Simulation summary

(tert-butyl)(dimethylamino)dimethylsilane adsorbed on a-Al2O3 slab with 7.2 surface OH per nm² (A = 1.11 nm² per cell) was studied in r2SCAN+rVV10 (remark: one patch of a glass that a learned potential made; the slab has a lower form), where its minimum N(molecule)–H(surface) distance equals 1.68 Å and its total Bader charge of the adsorbed molecule equals 0.07 e.
(cyclopentadienyl)tris(dimethylamido)hafnium adsorbed on a full inhibitor layer of bis(dimethylamino)dimethylsilane (bound by SiMe2(NMe2)2 + H* → SiC4H12N* + C2H7N; 1.7 per nm²), less one molecule per cell, on a-HfO2 slab with 6.7 surface OH per nm² (A = 1.19 nm² per cell) was studied in r2SCAN+rVV10 (remark: one patch of a glass that a learned potential made), where its minimum N(molecule)–H(surface) distance equals 2.09 Å, its h(Hf) of the precursor above the uppermost heavy atom of the unperturbed layer equals -1.0 Å and its total Bader charge of the adsorbed molecule equals 0.02 e.
Within r2SCAN+rVV10, tris(dimethylamino)(methyl)silane adsorbed on non-crystalline Si3N4 with 4.3 surface NH2 and 4.3 surface NH per square nanometer (A = 1.16 nm² per cell) (remark: one patch of a glass that a learned potential made; the slab has a lower form) is found to have a minimum N(molecule)–H(surface) distance of 2.19 Å and a total Bader charge of the adsorbed molecule of 0.00 e.
Within r2SCAN+rVV10, (cyclopentadienyl)tris(dimethylamido)zirconium adsorbed on a-SiO2 slab with 4.1 surface OH per nm² (A = 1.45 nm² per cell) (remark: one patch of a glass that a learned potential made; the slab has a lower form) is found to have a minimum N(molecule)–H(surface) distance of 1.60 Å, a maximum relative elongation of the molecule's Zr–N bonds on adsorption of 4 % and a total Bader charge of the adsorbed molecule of 0.21 e.
(ethylcyclopentadienyl)(pyrrolyl)ruthenium adsorbed on NH2/NH3-terminated AlN(0001), with NH2 on 3/4 and NH3 on 1/4 of the topmost Al atoms (A = 1.00 nm² per cell) was studied in r2SCAN+rVV10 (remark: the polar slab has an unscreened field), where its minimum N(molecule)–H(surface) distance equals 2.22 Å and its total Bader charge of the adsorbed molecule equals 0.01 e.